- BaRuO<sub>4</sub> (No. 88): r²SCAN formation energy -1.81 eV per atom
- Rh<sub>3</sub>Sn (No. 194): r²SCAN formation energy -0.27 eV per atom
- C14 Ta<sub>2</sub>Ni<sub>3</sub>Si: PBEsol formation energy -0.53 eV per atom
- Zr<sub>4</sub>Co<sub>2</sub>In<sub>5</sub> (No. 10): r²SCAN formation energy -0.40 eV per atom
- spinel CdRh<sub>2</sub>O<sub>4</sub>: r²SCAN formation energy -1.06 eV per atom
- Sr2Pb2CuFeO6 (Pnc2): r2SCAN+U formation energy -1.94 eV per atom
- Ag<sub>2</sub>HgSiTe<sub>2</sub>Se<sub>2</sub> (No. 5): HSE06 formation energy -0.28 eV per atom
- Zr<sub>3</sub>SnO (No. 63): r²SCAN formation energy -1.42 eV per atom
- ZrAl<sub>3</sub>C<sub>3</sub> (No. 194): r²SCAN formation energy -0.44 eV per atom
- Ba4Ta2O9 (P63/m): HSE06 formation energy -3.06 eV per atom
- SrNi<sub>2</sub>V<sub>2</sub>O<sub>8</sub> (No. 110): r2SCAN+U formation energy -2.29 eV per atom
- Ta<sub>2</sub>Mo<sub>2</sub>C<sub>3</sub> (No. 166): r²SCAN formation energy -0.43 eV per atom
- PrMgPt (No. 189): r²SCAN formation energy -0.95 eV per atom
- Cd2SeS (I-42d): r2SCAN+rVV10 formation energy -0.75 eV per atom
- CrSbO4 (Cmmm): r2SCAN+U formation energy -1.99 eV per atom
- La<sub>5</sub>B<sub>2</sub>O<sub>2</sub>N<sub>4</sub> (No. 12): r²SCAN formation energy -2.02 eV per atom
- parawollastonite (CaSiO<sub>3</sub>): r²SCAN formation energy -3.28 eV per atom [experimental value: CaSiO3 (triclinic, P-1): formation enthalpy -1635 kJ/mol]
- ZnSnAsP (No. 9): r2SCAN+rVV10 formation energy -0.26 eV per atom
- ordered Ge<sub>0.5</sub>Si<sub>0.5</sub>O<sub>2</sub> (No. 82): r²SCAN formation energy -2.36 eV per atom
- NiPt<sub>3</sub>O<sub>6</sub> (No. 65): r2SCAN+U formation energy -0.82 eV per atom
- Sr<sub>2</sub>NiTeO<sub>6</sub> (No. 87): r2SCAN+U formation energy -2.23 eV per atom
- Al<sub>4</sub>SiO<sub>8</sub> (No. 12): r²SCAN formation energy -3.19 eV per atom
- Be2Sn2AsP3 (C2): r2SCAN+rVV10 formation energy -0.28 eV per atom
- CdAlSbTe (No. 29): HSE06 formation energy -0.43 eV per atom